Calculated properties

NiSi₂ (space group Fm3̄m), wavelength: 555, thickness: 10 by PBEsol, for the best-conducting or the mean polarisation (remark: above a zero of ε1 at 1.42 eV that is too damped to count) → energy of the lowest-lying plasmon mode for the most conducting or the mean polarization 19.29 eV
Ti₅O₂ (space group C2/c) by r²SCAN+rVV10, for the best-conducting or the mean polarisation (remark: above a zero of ε1 at 0.62 eV that is too damped to count) → energy of the lowest-lying plasmon mode for the most conducting or the mean polarization 15.35 eV
Fe₂Co₂Al₇ (space group C2/m) by r²SCAN, for the best-conducting or the mean polarisation (remark: above a zero of ε1 at 0.75 eV that is too damped to count) → energy of the lowest-lying plasmon mode for the most conducting or the mean polarization 18.56 eV
Ti₂TaC₃ (space group Pnma) by r²SCAN, for the best-conducting or the mean polarisation (remark: above a zero of ε1 at 1.42 eV that is too damped to count) → energy of the lowest-lying plasmon mode for the most conducting or the mean polarization 23.35 eV
Sc₄Sb₃Te (space group P6₃/mmc) by r²SCAN+rVV10, for the best-conducting or the mean polarisation (remark: above a zero of ε1 at 0.78 eV that is too damped to count) → energy of the lowest-lying plasmon mode for the most conducting or the mean polarization 15.95 eV
La₃Cr₂N₆ (space group I4/mmm) by r²SCAN, for the best-conducting or the mean polarisation (remark: above a zero of ε1 at 1.68 eV that is too damped to count) → energy of the lowest-lying plasmon mode for the most conducting or the mean polarization 12.65 eV
Fe₃Al₂B₂ (space group Cmmm) by r²SCAN, for the best-conducting or the mean polarisation (remark: above a zero of ε1 at 1.66 eV that is too damped to count) → energy of the lowest-lying plasmon mode for the most conducting or the mean polarization 22.07 eV
La₅Ni₂Al₃ (space group Cmcm) by r²SCAN, for the best-conducting or the mean polarisation (remark: above a zero of ε1 at 0.82 eV that is too damped to count) → energy of the lowest-lying plasmon mode for the most conducting or the mean polarization 11.87 eV
Ca₂VO₄ (space group I4/mmm) by r²SCAN, for the best-conducting or the mean polarisation → energy of the lowest-lying plasmon mode for the most conducting or the mean polarization 1.32 eV
V₆GeC₃ (space group P2₁/m) by r²SCAN, for the best-conducting or the mean polarisation (remark: above a zero of ε1 at 1.24 eV that is too damped to count) → energy of the lowest-lying plasmon mode for the most conducting or the mean polarization 22.26 eV
Fe₅Ni₃ (space group Cmmm) by r²SCAN, for the best-conducting or the mean polarisation → energy of the lowest-lying plasmon mode for the most conducting or the mean polarization 6.91 eV
CaMgCu10 (space group Pmmm) by r²SCAN, for the best-conducting or the mean polarisation → energy of the lowest-lying plasmon mode for the most conducting or the mean polarization 7.84 eV
YNi3 (space group R-3m) by r²SCAN, for the best-conducting or the mean polarisation → energy of the lowest-lying plasmon mode for the most conducting or the mean polarization 10.35 eV
Y3Ge2 (space group P4/mbm) by r²SCAN, for the best-conducting or the mean polarisation (remark: above a zero of ε1 at 0.59 eV that is too damped to count) → energy of the lowest-lying plasmon mode for the most conducting or the mean polarization 14.86 eV
Ba₃CuZn₃ (space group C2/m) by r²SCAN, for the best-conducting or the mean polarisation → energy of the lowest-lying plasmon mode for the most conducting or the mean polarization 8.98 eV
Sc₄O (space group Cmce) by r²SCAN, for the best-conducting or the mean polarisation (remark: above a zero of ε1 at 0.49 eV that is too damped to count) → energy of the lowest-lying plasmon mode for the most conducting or the mean polarization 13.02 eV
Ti₂NbSn (space group Fm3̄m) by r²SCAN, for the best-conducting or the mean polarisation (remark: above a zero of ε1 at 0.50 eV that is too damped to count) → energy of the lowest-lying plasmon mode for the most conducting or the mean polarization 18.38 eV
CaUPt₂Ge₂ (space group Pmn2₁), wavelength: 633, thickness: 10 by r²SCAN, for the best-conducting or the mean polarisation (remark: above a zero of ε1 at 0.74 eV that is too damped to count) → energy of the lowest-lying plasmon mode for the most conducting or the mean polarization 15.93 eV
NdScGe (space group I4/mmm) by r²SCAN, for the best-conducting or the mean polarisation (remark: above a zero of ε1 at 0.52 eV that is too damped to count) → energy of the lowest-lying plasmon mode for the most conducting or the mean polarization 14.07 eV
HgPb₂Sb₂ (space group R3̄m) by r²SCAN+rVV10, for the best-conducting or the mean polarisation → energy of the lowest-lying plasmon mode for the most conducting or the mean polarization 12.80 eV
CaCu5-type LaNi₅ (space group P6/mmm) by r²SCAN, for the best-conducting or the mean polarisation → energy of the lowest-lying plasmon mode for the most conducting or the mean polarization 8.51 eV
Ho₄Ir₇Ge₆ (space group Im3̄m) by r²SCAN, for the best-conducting or the mean polarisation (remark: above a zero of ε1 at 0.62 eV that is too damped to count) → energy of the lowest-lying plasmon mode for the most conducting or the mean polarization 17.75 eV
Y₅CSe₄ (space group R3̄m) by r²SCAN, for the best-conducting or the mean polarisation (remark: above a zero of ε1 at 1.82 eV that is too damped to count) → energy of the lowest-lying plasmon mode for the most conducting or the mean polarization 17.10 eV
DyZn5 (space group P6/mmm) by r²SCAN, for the best-conducting or the mean polarisation (remark: above a zero of ε1 at 1.12 eV that is too damped to count) → energy of the lowest-lying plasmon mode for the most conducting or the mean polarization 11.87 eV
Nb5Mo (space group P4/mmm) by r²SCAN+rVV10, for the best-conducting or the mean polarisation (remark: above a zero of ε1 at 3.58 eV that is too damped to count) → energy of the lowest-lying plasmon mode for the most conducting or the mean polarization 10.88 eV
Nb5Co (space group Cmmm) by r²SCAN+rVV10, for the best-conducting or the mean polarisation → energy of the lowest-lying plasmon mode for the most conducting or the mean polarization 13.46 eV
CoPt₂Al₄ (space group R3̄m), wavelength: 633, thickness: 10 by PBEsol, for the best-conducting or the mean polarisation (remark: above a zero of ε1 at 2.90 eV that is too damped to count) → energy of the lowest-lying plasmon mode for the most conducting or the mean polarization 18.74 eV
ZrTi₂N (space group Cmmm) by r²SCAN, for the best-conducting or the mean polarisation (remark: above a zero of ε1 at 0.72 eV that is too damped to count) → energy of the lowest-lying plasmon mode for the most conducting or the mean polarization 7.51 eV
Zr₂CuSb₃ (space group P2₁/m) by r²SCAN+rVV10, for the best-conducting or the mean polarisation (remark: above a zero of ε1 at 0.33 eV that is too damped to count) → energy of the lowest-lying plasmon mode for the most conducting or the mean polarization 16.81 eV
LaPd5 (space group P6/mmm) by r²SCAN, for the best-conducting or the mean polarisation (remark: above a zero of ε1 at 0.98 eV that is too damped to count) → energy of the lowest-lying plasmon mode for the most conducting or the mean polarization 7.77 eV
Ca₃Ni₂Sn₇ (space group Cmmm) by r²SCAN, for the best-conducting or the mean polarisation (remark: above a zero of ε1 at 2.19 eV that is too damped to count) → energy of the lowest-lying plasmon mode for the most conducting or the mean polarization 13.52 eV
orthorhombic Ti₃Sn by r²SCAN, for the best-conducting or the mean polarisation (remark: above a zero of ε1 at 0.37 eV that is too damped to count) → energy of the lowest-lying plasmon mode for the most conducting or the mean polarization 17.33 eV